Calculations on CmHAt2 (space group P63/mmc) with r²SCAN+rVV10 shifted to the HSE06 gap yield a refractive index in the long-wavelength limit of 2.44, an electronic part of the relative permittivity (εel) of 5.95, a refractive index at 589 nm of 2.57, a static electronic birefringence of 0.010, a 589 nm birefringence of 0.001 and a Vd of 15.

Calculations on PNH3F5 (space group P21/c) with r²SCAN+rVV10 shifted to the HSE06 gap yield a refractive index in the long-wavelength limit of 1.43, an electronic part of the relative permittivity (εel) of 2.05, a refractive index at 589 nm of 1.44, a static electronic birefringence of 0.005, a 589 nm birefringence of 0.005 and a Vd of 130.

With r²SCAN+rVV10 shifted to the HSE06 gap, we obtain for tetragonal Br2LaO2Pu (space group P4mm) a refractive index in the long-wavelength limit of 2.04, an electronic part of the relative permittivity (εel) of 4.17, a refractive index at 589 nm of 2.09, a static electronic birefringence of 0.071, a 589 nm birefringence of 0.094 and a direct optical absorption onset E_onset at 1 μm⁻¹ of 2.71 eV.

Calculations on monoclinic BaF12Fe3Tl2 (space group C2/m) with r²SCAN+U shifted to the HSE06 gap yield a refractive index in the long-wavelength limit of 1.71, an electronic part of the relative permittivity (εel) of 2.93, a refractive index at 589 nm of 1.68, a static electronic birefringence of 0.134, a 589 nm birefringence of 0.111 and a direct optical absorption onset E_onset at 1 μm⁻¹ of 1.22 eV.

Calculations on orthorhombic Mg2O7SrTi2 (space group Imm2) with r²SCAN shifted to the HSE06 gap yield a refractive index in the long-wavelength limit of 2.06, an electronic part of the relative permittivity (εel) of 4.23, a refractive index at 589 nm of 2.12, a static electronic birefringence of 0.059, a 589 nm birefringence of 0.077 and a Vd of 25.

Calculations on Na2BiInBr6 (space group R3) with r²SCAN shifted to the HSE06 gap with spin–orbit coupling yield a refractive index in the long-wavelength limit of 2.16, an electronic part of the relative permittivity (εel) of 4.65, a refractive index at 589 nm of 2.57, a static electronic birefringence of 0.009, a 589 nm birefringence of 0.025 and a direct optical absorption onset E_onset at 1 μm⁻¹ of 1.93 eV.

Calculations on triclinic BaIrO4 (space group P-1) with r²SCAN shifted to the HSE06 gap yield a refractive index in the long-wavelength limit of 2.30, an electronic part of the relative permittivity (εel) of 5.28, a refractive index at 589 nm of 2.59, a static electronic birefringence of 0.443, a 589 nm birefringence of 0.769 and a direct optical absorption onset E_onset at 1 μm⁻¹ of 1.81 eV.

With r²SCAN shifted to the HSE06 gap, we obtain for orthorhombic MgO4PdZn (space group Imma) a refractive index in the long-wavelength limit of 2.34, an electronic part of the relative permittivity (εel) of 5.45, a refractive index at 589 nm of 2.48, a static electronic birefringence of 0.123, a 589 nm birefringence of 0.118 and a direct optical absorption onset E_onset at 1 μm⁻¹ of 2.96 eV.